DFT results

CrGaBr2F in P4/mmm, no spin | TASK | density of states within about 0.4 eV of the Fermi level 0.951 states/eV per atom
Ir₂CoPdSi₂ in P3m1, under biaxial strain of -3% in the (0001) plane | r2SCAN+rVV10 | density of states within about 0.4 eV of the Fermi level 0.501 states/eV per atom | spin polarisation near the Fermi level -30.47 % | largest spin moment on one atom 1.719 μB | energy relative to the unstrained cell 28.08 meV/atom | mean in-plane stress, positive in tension -10.77 GPa
Ta3Mn8Mg in P3m1, on the lattice of Ta3Mn8Zn | GAM | density of states within about 0.4 eV of the Fermi level 1.040 states/eV per atom | spin polarisation near the Fermi level 25.67 % | largest spin moment on one atom 1.744 μB
Sc₆TeSe₄ in C2/m | hybrid DFT (HSE06) | density of states within about 0.4 eV of the Fermi level 0.425 states/eV per atom
C₄N₅Se₃ in P-1, in the C₄N₅S₃ lattice | vdW-DF2 | density of states within about 0.4 eV of the Fermi level 0.178 states/eV per atom
Nb₂CrMn₃Ni₆ in C2/m, in the Nb₂CrMn₃Ru₆ lattice | DFT (r2SCAN) | density of states within about 0.4 eV of the Fermi level 0.911 states/eV per atom | spin polarisation near the Fermi level -17.49 % | largest spin moment on one atom 4.074 μB
4Hb-TaS2 in P63/mmc, +0.5% biaxial strain in the (0001) plane | HSE06+D3(BJ) | density of states within about 0.4 eV of the Fermi level 0.415 states/eV per atom
Ta₂NbGe₃C₆ in P3m1 | DFT (r2SCAN) | density of states within about 0.4 eV of the Fermi level 0.300 states/eV per atom | shear modulus (Hill average) 84.90 GPa | Young's modulus (Hill average) 221.9 GPa | elastic constant C11 359.2 GPa | elastic constant C12 105.5 GPa | elastic constant C13 105.4 GPa
Ta₂NbWSe₈ in Pmm2 | hybrid DFT (HSE06) | density of states within about 0.4 eV of the Fermi level 0.375 states/eV per atom
Al₃In₃P₂N₃Sb in Pmm2, under biaxial strain of +0.5% in the (100) plane | MVS | density of states within about 0.4 eV of the Fermi level 0.194 states/eV per atom
MgFeIr in Imma, FM configuration | BEEF-vdW | density of states within about 0.4 eV of the Fermi level 0.816 states/eV per atom | spin polarisation near the Fermi level -17.32 % | largest spin moment on one atom 2.108 μB
TiNbC in P3m1, P3m1-ordered, unlike-pair fraction 25% | HISS | density of states within about 0.4 eV of the Fermi level 0.495 states/eV per atom